hydroxylated α-cristobalite SiO2(101) (single silanols, 4.9 OH/nm²), Ga atom (bonded to 3 Br, and to O of the surface) of intact adsorbed GaBr3, adsorbed at a surface density of 0.61 × 10¹⁴ per cm² by r2SCAN+rVV10 → shortest bond length Ga-Br 2.27 Å, longest bond length Ga-Br 2.31 Å, bond length Ga-O (to the surface) 2.01 Å, height above the adsorbate-free surface's top heavy atom 1.9 Å
N2H4 adsorbed on bare Ni(111), coverage 1.20 per nm², intact by RPBE (remark: the same calculation in r2SCAN+rVV10 missed its lab check) → adsorption energy (negative if bound) -0.48 eV
fragmentation of adsorbed Ni(CO)4 into Ni(CO)3 and CO adspecies on Al-terminated NiAl(100) by RPBE//rev-vdW-DF2 (remark: it probably has a faster way to split; no saddle, as the path falls straight to the products; the top lies below the separated reactants or products) → energy of the proposed path's top above the adsorbed reactant -0.02 eV, energy of the proposed path's top relative to the gas-phase reactant -0.60 eV
amorphous oxide of Ga and Zn in the atomic ratio 1:2, Ga atom (neighbours O at 1.83, 1.84, 1.87 and 1.89 Å; nearest metal Zn at 3.08 Å; 1.97 Å from the defect) at an O vacancy (charge +2; the missing O was bonded to 1 Ga and 2 Zn; nearest metals Zn at 2.0 Å, Ga at 2.0 Å, Zn at 2.2 Å, Ga at 3.2 Å and Zn at 3.2 Å) by LAK ΔSCF on r2SCAN geometries (remark: not checked against measurements; a learned potential made the glass; includes a lasting rearrangement of the glass; without the cell's charged background, about 0.2 eV higher per unit of positive charge) → core-level Ga 2p binding-energy shift (relative to its element's mean in the defect-free film) 0.30 eV
(NH2 + H)/AlN(10-10) at full coverage (one NH2 atop each surface Al, one H atop each surface N), band of the symmetric C-H stretch of CH3 bonded to Si (3 modes per cell) at the reacting site after the step N-H* + SiMe3(NMe2) → N-SiMe3* + HNMe2, cell area 0.9 nm² by r2SCAN+rVV10 (remark: not checked against measurements; the product may have lower forms) → infrared intensity (per cell, field normal to the surface) 3.4 km/mol
amorphous oxide of In and Zn in the atomic ratio 5:1, H atom (neighbours In at 1.91 Å (which has 4 O), In at 1.96 Å (5 O); nearest O at 2.62 and 2.71 Å) at an O vacancy holding one H (charge 0; as H on metal; the missing O was bonded to 4 In; nearest metals In at 1.8 Å, In at 2.4 Å, In at 2.7 Å, In at 2.7 Å and Zn at 3.4 Å) by LAK on r2SCAN geometries (remark: not checked against measurements; a learned potential made the glass; it may ionize in a larger cell; this form is never the stable one in HSE06) → isotropic ¹H hyperfine coupling 62.6 MHz, principal ¹H hyperfine value (smallest in size) 60.3 MHz, principal ¹H hyperfine value (middle in size) 60.4 MHz, principal ¹H hyperfine value (largest in size) 67.1 MHz
reaction Ni(CH3CH(CH2)CH3)Cl* → NiCl* + CH3CH(CH2)CH3* on Al-terminated Ni2Al3(10-11) by r2SCAN+rVV10//rev-vdW-DF2 (remark: this method puts whole depositions too far uphill) → reaction energy (each species adsorbed separately) -0.26 eV
Ga7AlAs8 in F-43m, gold atom occupying an aluminum lattice site (AuAl), chemically ordered alloy by DD-RSH-CAM (remark: this charge state isn't settled) → distance from the Au atom to its nearest neighbour, As (charge +1) 2.47 Å, displacement of the Au atom from the lattice site (charge +1) 0.05 Å, distance from the Au atom to its nearest neighbour, As (charge 0) 2.48 Å, displacement of the Au atom from the lattice site (charge 0) 0.06 Å, distance from the Au atom to its nearest neighbour, As (charge -1) 2.49 Å, displacement of the Au atom from the lattice site (charge -1) 0.05 Å
pristine NiSi(010) in the Pnma setting with b as the smallest lattice parameter, N atom (in C8H24N4Ta; bonded to 2 C and Ta, and to Si of the surface) of reacted Ta(NMe2)5 (split into C8H24N4Ta (on Ni and Si) and C2H6N (on Ni and Si)), adsorbed at a surface density of 0.44 × 10¹⁴ per cm² by PBEsol ΔSCF on r2SCAN+rVV10 geometries (remark: not checked against measurements; the thin slab distorts; the surface is metastable, as it has a lower form; other products may be lower) → core-level N 1s binding-energy shift (relative to N bonded to 2 C and Ta in gaseous Ta(NMe2)5, a mean over 5 such atoms, after adding the adsorbate-free surface's work function) 1.52 eV
silicon carbodiimide nitride in Aea2, interstitial chromium atom (Cr_i) by r2SCAN (remark: a lower state may be missing) → unpaired electrons (charge +3) 3, unpaired electrons (charge +2) 4, unpaired electrons (charge 0) 2, unpaired electrons (charge -1) 1, unpaired electrons (charge -2) 2, unpaired electrons (charge -3) 3
hafnium oxide in Pca21, hydrogen-nitrogen pair (H_i–N_O), charge +1, spin 1/2, on the O site with 3 Hf at a mean 2.10 Å, about C1 symmetry, nucleus: Hf with 6 O at 2.05 to 2.20 Å, 1 N at 2.13 Å and 1 H at 2.56 Å, 2.13 Å from the atom with the most spin by DD-PBE0 on HSE06 geometries (remark: this charge is never the stable one; the electron may be partly the host's own) → net spin on the atom (in its Voronoi cell) -0.006 electrons
amorphous oxide of In and Ga in the atomic ratio 1:1, O atom (bonded to 2 In and 1 Ga; to 3 In and 1 Ga without the defect; 2.86 Å from the defect) at interstitial H (charge -1; as a hydroxyl; nearest metals Ga at 2.5 Å, In at 2.5 Å, In at 2.7 Å, In at 2.7 Å and In at 2.8 Å) by HSE06 on r2SCAN geometries (remark: such values missed their lab check; a learned potential made the glass; it may ionize in a larger cell; metals trap two of the electrons, and in HSE06 such forms are almost never as stable as charge +1; includes a lasting rearrangement of the glass) → quadrupole coupling C_Q of ¹⁷O -3.47 MHz